Simulation summary

Formula & Symmetry & Method & Formation energy from the elements [eV/atom] \\
\hline
La2Al2SeS3 & Pm & DFT-PBEsol & -1.48 \\
Y2Ag4GaSi3 & Amm2 & DFT-r2SCAN & -0.43 \\